First-principles data

Within DFT (r2SCAN), Ta29AsN50 (Cm) is found to have a bulk modulus B_0 of 252 GPa.

SrLaCuGaO5 (Cm) was studied in DFT (r2SCAN), where its bulk modulus B_0 equals 123 GPa.

Ag2CdSiSe2S2 (C2) was studied in DFT (r2SCAN), where its bulk modulus B_0 equals 56 GPa.

Cd(OH)Br (cadmium hydroxide bromide) (P-3m1) was studied in DFT (r2SCAN), where its bulk modulus B_0 equals 22 GPa.

Within DFT (r2SCAN), YAgSn (F-43m) is found to have a bulk modulus B_0 of 77 GPa.

Heusler Ru2MnSi was studied in DFT (r2SCAN), where its bulk modulus B_0 equals 258 GPa.

Sr4NiGe3Te4O24 (P312) was studied in DFT (r2SCAN), where its bulk modulus B_0 equals 112 GPa.

Within DFT-PBEsol, BaPdZn (P4/nmm) is found to have a bulk modulus B_0 of 30 GPa.

YInTe2 (P6_3/mmc) was studied in r²SCAN+rVV10, where its bulk modulus B_0 equals 34 GPa.

Within DFT (r2SCAN), NaAlS2 (R-3m) is found to have a bulk modulus B_0 of 66 GPa.

TlNbB2O6 (Pna2_1) was studied in DFT (r2SCAN), where its bulk modulus B_0 equals 38 GPa.

Within DFT (r2SCAN), GdLuO3 (Pnma) is found to have a bulk modulus B_0 of 160 GPa.

ThTiO4 (I4_1/a) was studied in DFT-PBEsol, where its bulk modulus B_0 equals 173 GPa.

Within DFT (r2SCAN), Zr3Ni3InSb2 (Imm2) is found to have a bulk modulus B_0 of 131 GPa.

Al5Rh3O12 (R3) was studied in DFT (r2SCAN), where its bulk modulus B_0 equals 249 GPa.

SeO2 (selenium(IV) oxide) (P4_2/mbc) was studied in DFT (r2SCAN), where its bulk modulus B_0 equals 25 GPa.

Within DFT (r2SCAN), TiMoB2 (Amm2) is found to have a bulk modulus B_0 of 276 GPa.

GeOsSe (Pmn2_1) was studied in DFT (r2SCAN), where its bulk modulus B_0 equals 153 GPa.

Na8Li2H(CH3)(CN2)4 (P-1) was studied in r²SCAN+rVV10, where its bulk modulus B_0 equals 36 GPa.

Within DFT (r2SCAN), LiPt2Al (P4/mmm) is found to have a bulk modulus B_0 of 167 GPa.

Within DFT (r2SCAN), Hf6InN (R-3) is found to have a bulk modulus B_0 of 131 GPa.

Within DFT (r2SCAN), Rb3Ba5TiNb2VO15(O2) (P1) is found to have a bulk modulus B_0 of 52 GPa.

Mg21O20 (Pmmm) was studied in DFT (r2SCAN), where its bulk modulus B_0 equals 70 GPa.

Within r²SCAN+rVV10, SrIr2As2 (I4/mmm) is found to have a bulk modulus B_0 of 103 GPa.

YIn2Te4 (R-3m) was studied in r²SCAN+rVV10, where its bulk modulus B_0 equals 30 GPa.

Zr3ReN6 (Cmc2_1) was studied in DFT (r2SCAN), where its bulk modulus B_0 equals 184 GPa.

CsSi21As3 (Pm) was studied in DFT (r2SCAN), where its bulk modulus B_0 equals 48 GPa.

Within r²SCAN+U, rhodonite (manganese(II) metasilicate) (P-1) is found to have a bulk modulus B_0 of 102 GPa. When MnSiO3 (clinopyroxene P21/c) is measured, the bulk modulus is 102 GPa.

CuHTe (P2_13) was studied in r²SCAN+rVV10, where its bulk modulus B_0 equals 47 GPa.

Au2Ti6N5 (R-3m) was studied in DFT (r2SCAN), where its bulk modulus B_0 equals 226 GPa.

Zr8TiNbZn2Sb4 (I-42m) was studied in r²SCAN+rVV10, where its bulk modulus B_0 equals 128 GPa.

YAl3O6 (C2/c) was studied in DFT (r2SCAN), where its bulk modulus B_0 equals 171 GPa.